{"compound": "cubic RhPdIn2", "space_group": "Fm-3m, No. 225", "system": "(110) slab", "method": "r²SCAN", "work function [eV]": 4.60}
{"compound": "tetragonal ScPt5Si", "space_group": "P4/mmm, No. 123", "system": "(113) slab", "method": "PBEsol", "work function [eV]": 5.13}
{"compound": "Co2Ge3", "space_group": "C2/c", "system": "(11-1) surface", "method": "r²SCAN", "work function [eV]": 4.40}
{"compound": "WRu2Ir", "space_group": "Cmcm", "system": "(001) surface", "method": "r²SCAN", "work function [eV]": 4.88}
{"compound": "hexagonal Sc2Os3Al", "space_group": "P63/mmc, No. 194", "system": "(10-12) slab", "method": "r²SCAN", "work function [eV]": 3.86}
{"compound": "tetragonal CaIr2SiAs", "space_group": "P4/nmm, No. 129", "system": "(101) slab", "method": "r²SCAN", "work function [eV]": 3.42}
{"compound": "PdRuO4", "space_group": "Cmmm", "system": "(010) surface", "method": "r²SCAN", "work function [eV]": 6.54}
{"compound": "orthorhombic Sc3As2S", "space_group": "Immm, No. 71", "system": "(010) slab", "method": "r2SCAN+rVV10", "work function [eV]": 3.41}
{"compound": "BaPdSi", "space_group": "P213", "system": "(110) surface", "method": "r²SCAN", "work function [eV]": 2.16}
{"compound": "tetragonal Zr3Ag2Al", "space_group": "P4/mmm, No. 123", "system": "(110) slab", "method": "r²SCAN", "work function [eV]": 3.73}
{"compound": "rhombohedral Mg3In4", "space_group": "R-3, No. 148", "system": "(8-3-52) slab", "method": "r2SCAN+rVV10", "work function [eV]": 3.86}
{"compound": "hexagonal Laves phase YRu2", "system": "(0001) slab", "method": "r²SCAN", "work function [eV]": 2.62}
{"compound": "monoclinic Sr2HfTaO6", "space_group": "P21/c, No. 14", "system": "(100) slab", "method": "r²SCAN", "work function [eV]": 2.90}
{"compound": "rhombohedral Zr3ON", "space_group": "R-3, No. 148", "system": "(10-11) slab", "method": "r²SCAN", "work function [eV]": 2.81}
{"compound": "TaPt2", "space_group": "P-3m1", "system": "(0001) surface", "method": "r²SCAN", "work function [eV]": 4.37}
{"compound": "hexagonal ScAg3In2", "space_group": "P-62m, No. 189", "system": "(10-10) slab", "method": "r²SCAN", "work function [eV]": 4.33}
{"compound": "rhombohedral GdRh3", "space_group": "R-3m, No. 166", "system": "(01-15) slab", "method": "r²SCAN", "work function [eV]": 3.90}
{"compound": "orthorhombic Y2PtSi6", "space_group": "Cmce, No. 64", "system": "(223) slab", "method": "r²SCAN", "work function [eV]": 4.07}
{"compound": "V3O", "space_group": "C2/m", "system": "(40-1) surface", "method": "r²SCAN", "work function [eV]": 2.97}
{"compound": "orthorhombic La2Th", "space_group": "Immm, No. 71", "system": "(101) slab", "method": "r2SCAN+rVV10", "work function [eV]": 3.48}
{"compound": "CaCu5-type lanthanum pentanickel", "system": "(21-31) slab", "experiment": "LaNi5 (phase not stated): work function = 3.47 eV (1200 to 1450 K, thermionic, at maximum emission current, thermionic emission)", "method": "r²SCAN", "work function [eV]": 3.74}
{"compound": "TaCoB", "space_group": "Pnma", "system": "(012) surface", "method": "r²SCAN", "work function [eV]": 4.35}
{"compound": "ScSiSe", "space_group": "P4/nmm", "system": "(001) surface", "method": "r²SCAN", "work function [eV]": 5.86}
{"compound": "B2 iron monosilicide", "system": "(221) slab, NSP calculation", "method": "PBEsol", "work function [eV]": 4.75}
{"compound": "LiFe2Ir4Ga", "space_group": "I41/amd", "system": "(102) surface", "method": "r²SCAN", "work function [eV]": 4.73}
{"compound": "V3C", "space_group": "Cmcm", "system": "(010) surface", "method": "r²SCAN", "work function [eV]": 4.28}
{"compound": "monoclinic AgCoSbTe3", "space_group": "P21, No. 4", "system": "(101) slab, NSP calculation", "method": "r2SCAN+rVV10", "work function [eV]": 4.53}
{"compound": "tetragonal Sm2WC2", "space_group": "P42/mnm, No. 136", "system": "(103) slab", "method": "r²SCAN", "work function [eV]": 2.68}
{"compound": "trigonal Ti4Co7Ge", "space_group": "P-3m1, No. 164", "system": "(01-12) slab", "method": "r²SCAN", "work function [eV]": 3.90}
{"compound": "tetragonal MgZrAs2", "space_group": "I41/amd, No. 141", "system": "(001) slab", "method": "r²SCAN", "work function [eV]": 4.62}
{"compound": "trigonal TlSc5S6", "space_group": "P-3m1, No. 164", "system": "(0001) slab", "method": "r²SCAN", "work function [eV]": 2.50}
{"compound": "rhombohedral NiGaSn", "space_group": "R-3m, No. 166", "system": "(01-18) slab, NSP calculation", "method": "PBEsol", "work function [eV]": 4.42}